Crystal	Symmetry	System	Functional	Remark	Result
tetragonal ZrSiO₄	No. 141	H-Al pair (Hᵢ–Al_{Si})	PBE0	-	(+/0) CTL above the VBM 0.64 eV; (0/2-) CTL above the VBM 5.59 eV
1T-SnS₂	-	Sn-site Sb	r2SCAN+rVV10 with HSE06 band edges	-	(+/0) CTL above the VBM 1.45 eV; (+/0) CTL below the CBM 0.87 eV; (0/-) CTL above the VBM 1.82 eV; (0/-) CTL below the CBM 0.50 eV
chalcopyrite ZnSnP₂	No. 122	P antisite on the Zn site	HSE06 hybrid DFT	-	(3+/2+) CTL above the VBM 0.34 eV; (3+/2+) CTL below the CBM 1.33 eV; (2+/+) CTL above the VBM 0.59 eV; (2+/+) CTL below the CBM 1.08 eV; (+/0) CTL above the VBM 1.08 eV; (+/0) CTL below the CBM 0.60 eV
triclinic Pr₂MoB₂O₉	No. 2	O monovacancy, site 2i at 0.36 0.06 0.38	r2SCAN with HSE06 band edges	further charges may be stable	zero-phonon line for electron capture in charge state +2 2.76 eV; relaxation energy E_rel (electron capture, initial charge +2) 1.35 eV; average phonon energy for electron capture in charge state +2 55 meV; classical barrier for nonradiative electron capture in the +2 charge state 0.37 eV; luminescence band maximum for radiative capture of an electron by the defect with charge +2 1.42 eV; PL FWHM (300 K, electron capture, initial charge +2) 0.72 eV
wurtzite-stannite Cu2CdGeS4	Pmn21	F on S's site, site 2a at 0 0.35 0.9	r2SCAN with HSE06 band edges	-	(+/-) CTL above the VBM 1.07 eV; (+/-) CTL below the CBM 0.61 eV
tetragonal LuTaO₄	No. 88	Ta self-interstitial	DD-RSH-CAM	further charges may be stable; From another starting structure this defect rearranged the whole cell, so a lower form exists, its energies are upper limits, and its levels may be wrong	(0/-) CTL above the VBM 5.75 eV; (0/-) CTL below the CBM 1.48 eV
cubic Ba₄TiAs₄	No. 218	(100) surface, 2 Ba termination above 2 As (out of Ba₄As₂) and Ti, from the bulk band edges	HSE06 hybrid DFT	-	E_vac − E_VBM 2.67 eV
olivine-type Mg₂GeSe₄	-	Se antisite on the Ge site, in the growth that favours it most	r2SCAN with HSE06 band edges	further charges may be stable	ΔH_f (E_F = E_VBM + E_g/2) 1.75 eV